La2NH (R-3m, No. 166) by r2SCAN -> spin polarisation of the current, negative for the minority spin 0.0 %